At the PET-OMAD-S (machine-learned potential) level, Hf3CN2 (space group P21/m) (-1% biaxial strain in the (001) plane) shows an elastic strain energy of 3.556 meV/atom and a half-trace of the in-plane stress tensor (compression negative) of -4.941 GPa.
According to r2SCAN+rVV10, W2S3Se (space group P-3m1, no. 164) (biaxially strained by +2.4% in the (0001) plane) has an elastic strain energy of 18.76 meV/atom and a half-trace of the in-plane stress tensor (compression negative) of 6.444 GPa.
At the rigid-ion Morse (force field) level, Ti3ZrO8 (space group P-4m2, no. 115) (biaxially strained by -2.4% in the (001) plane) shows an elastic strain energy of 15.62 meV/atom and a half-trace of the in-plane stress tensor (compression negative) of -8.580 GPa.
At the GFN1-xTB (tight binding) level, AlGa2InAs4 (space group R3m, no. 160) (-3% uniaxial deformation along [0001]) shows an elastic strain energy of 5.404 meV/atom and a uniaxial stress (tension positive) of -2.415 GPa.
According to DFT (PBEsol), Li3KGeO4 (space group P-1, no. 2) (biaxially strained by -1% in the (001) plane) has an elastic strain energy of 1.199 meV/atom and a half-trace of the in-plane stress tensor (compression negative) of -1.342 GPa.
According to PET-MAD-S 1.6+D3(BJ) (machine-learned potential), antimony triselenide (space group Pnma, no. 62) ([010] axis strained by +3%, remaining dimensions unchanged) has an elastic strain energy of 5.015 meV/atom and a uniaxial stress (tension positive) of 1.867 GPa.
According to MACE-MPA-0 (machine-learned potential), Hf2ZrTiO8 (space group P-42m) (-2% uniaxial strain along [110]) has an elastic strain energy of -0.156 meV/atom and a uniaxial stress (tension positive) of 0.169 GPa.
According to PET-MAD-S 1.6 (machine-learned potential), Pd2Pt2GeSi (space group Cm, no. 8) (-1.2% uniaxial deformation along [010]) (remark: doubtful) has an elastic strain energy of 0.468 meV/atom and a uniaxial stress (tension positive) of -0.664 GPa.
According to PET-OMat-S (machine-learned potential), cobalt aluminide (space group R-3m, no. 166) (biaxially strained by +1% in the (0001) plane) has an elastic strain energy of 2.124 meV/atom and a half-trace of the in-plane stress tensor (compression negative) of 2.616 GPa.
According to DFT (PBEsol), MoWO6 (space group P4mm, no. 99) (biaxially strained by -1.6% in the (001) plane) has an elastic strain energy of 9.706 meV/atom and a half-trace of the in-plane stress tensor (compression negative) of -6.639 GPa.
At the PET-OMat-S (machine-learned potential) level, VNbTa2O10 (space group Pm, no. 6) (biaxially strained by -0.8% in the (001) plane) shows an elastic strain energy of 1.231 meV/atom and a half-trace of the in-plane stress tensor (compression negative) of -1.802 GPa.
According to MACE-MPA-0 (machine-learned potential), WNb2TaC4 (space group Pmm2, no. 25) (+4.5% equibiaxial strain in (001), other strain components zero) has an elastic strain energy of 100.8 meV/atom and a half-trace of the in-plane stress tensor (compression negative) of 28.18 GPa.